Calculated properties

Within DFT-r2SCAN, AgMg5S6 (silver magnesium sulfide) [C2/m] is found to have an elastic tensor component C46 of 1.1 GPa.

BaPd2S3 (barium palladium sulfide) [P4_12_12] was studied in DFT-r2SCAN (remark: elastically unstable), where its elastic tensor component C11 equals 58.2 GPa, its elastic tensor component C12 equals 59.4 GPa, its elastic tensor component C13 equals 47.2 GPa, its elastic tensor component C33 equals 116 GPa, its elastic tensor component C44 equals 8.7 GPa and its elastic tensor component C66 equals 4.4 GPa.

intermetallic Sr2IrPdGa4 [Amm2] was studied in DFT-r2SCAN, where its elastic tensor component C44 equals 19.0 GPa, its elastic tensor component C55 equals 26.3 GPa and its elastic tensor component C66 equals 51.1 GPa.

Within DFT-r2SCAN, Sc6SbAs3S2 [C2/m] is found to have an elastic tensor component C46 of -6.6 GPa.

intermetallic NiCuSn2 [P-3m1] was studied in DFT-r2SCAN, where its elastic tensor component C11 equals 155 GPa, its elastic tensor component C12 equals 93.2 GPa, its elastic tensor component C13 equals 73.8 GPa, its elastic tensor component C33 equals 173 GPa, its elastic tensor component C44 equals 69.0 GPa and its elastic tensor component C14 equals 7.6 GPa.

CsO6PaTe [Imma] was studied in DFT-r2SCAN, where its elastic tensor component C44 equals 55.8 GPa, its elastic tensor component C55 equals 78.2 GPa and its elastic tensor component C66 equals 50.5 GPa.

CeBr2Cl2 [P2/c] was studied in r2SCAN+rVV10, where its elastic tensor component C46 equals -0.1 GPa.

Within r2SCAN+rVV10, C10H14CuN4O12 [P-1] is found to have an elastic tensor component C11 of 48.2 GPa, an elastic tensor component C12 of 25.4 GPa, an elastic tensor component C13 of 27.4 GPa, an elastic tensor component C22 of 27.5 GPa, an elastic tensor component C23 of 17.5 GPa and an elastic tensor component C33 of 81.5 GPa.